Formula, Space group, Case, Functional, Remark, Result
Al3Mo2V2, No. 166, "(0001) surface, 18.4 Å thin film", DFT-HSE06, -, calculated energy gap 0.00 eV
RhLa2As2, No. 194, "(11-20) surface, 8.5 Å thin film", r2SCAN+SOC, doubtful: it includes the strain energy of another functional's geometry, surface energy per unit area 1.16 J m⁻²
Ni2CoFe2Mn, No. 99, "(110) surface, 5.2 Å thin film", DFT-PBEsol, -, magnetization M 2.03 μB/atom
ordered GaP0.25As0.75, No. 156, "P_{Ga}^{0} (site 7 of 8), simulation box of 48 atoms", DFT-r2SCAN, -, net μ_spin per cell 0.000 μB; maximum local spin moment 0.000 μB
NbWPd2Si2, P21/m, "(010) surface, 5.5 Å film", TM, -, workfunction 4.58 eV
WCaO4, No. 15, -, DD-RSH-CAM, -, calculated widest DOS gap near the Fermi level E_F 7.500 eV; calculated HOMO-LUMO energy gap ΔE_HL 7.500 eV
Zn3Ti, No. 194, "(0001) surface, 4.3 Å thin film", DFT-HSE06, -, calculated energy gap 0.00 eV
BaSrZnAs2, Cmc21, "Al substituting for Zn, 1 in 6", DFT-HSE06, -, calculated widest DOS gap near the Fermi level E_F 1.080 eV; calculated HOMO-LUMO energy gap ΔE_HL 0.000 eV
Sc2MoGa5, I4mm, "neutral Mo vacancy, 32-atom cell, from the pure elements", DFT-PBEsol, -, E_f 1.00 eV
SnCu2Tl2Se4, No. 42, "(110) surface, 4.0 Å thin film", DFT-HSE06, -, valence band maximum below the vacuum level 5.73 eV
ordered Ba0.25Sr0.75S, No. 123, -, DFT-PBEsol, -, average volume per atom 28.0 Å3/atom
Co2Fe3Mn, No. 65, "(010) surface, 11.9 Å thin film", MEAM (force field), -, surface energy per unit area 2.23 J m⁻²
CaO2, C2/c, "(010) surface, 8.9 Å film", DFT-r2SCAN, -, valence band maximum below the vacuum level 3.64 eV
Zn2Au2La, No. 139, -, DFT-r2SCAN, -, lattice parameter along the a axis 4.153 Å; c 12.10 Å; density 10.56 g/cc; avg. NN distance r_NN 2.755 Å; smallest interatomic separation 2.629 Å
Ti8Nb2CrSb5, C2, "Bi substituting for Sb (next to 2 Nb and 8 Ti), 1 in 10", DFT-r2SCAN, -, density of states N(E) averaged over approximately E_F ± 0.4 eV 0.803 states/eV per atom
Cu3PS4, No. 31, "B_{P}, on 1 of 4 sublattice sites", DFT-HSE06, -, calculated widest DOS gap near the Fermi level E_F 2.210 eV; calculated HOMO-LUMO energy gap ΔE_HL 0.000 eV
SrSiO3, No. 2, -, DD-PBE0, -, calculated widest DOS gap near the Fermi level E_F 8.077 eV; calculated HOMO-LUMO energy gap ΔE_HL 8.077 eV
Ca2AgCu3P4, P-4m2, -, DFT-PBEsol, doubtful, imaginary refractive index (589 nm) 1.981
omega-WB2, -, "Fe_{W}, on 1 of 16 sublattice sites", DFT-PBEsol, -, substitution energy E_sub 0.88 eV
AlCu2AuS4, No. 121, "S_{Au}^{0}, 32-atom simulation cell, with respect to the elemental phases", DFT-HSE06, doubtful: it includes the strain energy of another functional's geometry, E_f 1.07 eV
Hf3Ba3As5P, No. 8, -, DFT-r2SCAN, -, density 7.129 g/cc; avg. NN distance r_NN 2.851 Å; lattice parameter along the a axis 7.034 Å; lattice constant b 12.19 Å; c 7.719 Å; lattice parameter β (conventional cell) 107.7 deg
K2IrBr6, C2/m, -, DFT-r2SCAN, -, density of states N(E) averaged over approximately E_F ± 0.4 eV 0.537 states/eV per atom; spin polarization near E_F -47.97 %; maximum local spin moment 0.560 μB
NiFe2Mn, No. 187, "(11-20) surface, 6.1 Å thin film", DFT-PBEsol, doubtful, avg. NN distance r_NN 2.364 Å; extent of the slab's atomic coordinates along the surface normal 4.904 Å; smallest interatomic separation 2.333 Å
GaV4Ge, No. 123, "(110) surface, 8.9 Å thin film", PBEsol+DMFT, -, calculated energy gap 0.00 eV
Ga3PtZr2, No. 194, "V_{Pt}^{0}, 36-atom simulation cell, with respect to the elemental phases", DFT-r2SCAN, -, E_f 3.04 eV
TiPo, P63/mmc, "(10-10) surface, 12.9 Å film", N12, -, calculated energy gap 0.00 eV
In4Ag2PdBa, No. 166, "Fe_{Pd}, on 1 of 4 sublattice sites", r2SCAN+rVV10, doubtful, net μ_spin per cell 2.515 μB
CuAl2-type Ta2Ni, I4/mcm, "Pd substituting for Ni, 1 in 8", DFT-HSE06, doubtful: it includes the strain energy of another functional's geometry, substitution energy E_sub 0.19 eV
MoTe2, -, "Ta_{Mo} in a sheet, on 1 of 12 sublattice sites", DFT-r2SCAN, -, workfunction 5.12 eV
Mg2Cu4SiGeS6Se2, Cm, -, DFT-HSE06, -, average distance from Si to its 4 nearest neighbors 2.178 Å; average distance from Ge to its 4 nearest neighbors 2.263 Å
InMnI3, C2/m, "(110) surface, 8.5 Å film", optB88-vdW, not the ground state, magnetization M 1.00 μB/atom
Sn6Cu3AuCo2, No. 149, -, PET-OMat-S (machine-learned potential), -, average volume per atom 19.2 Å3/atom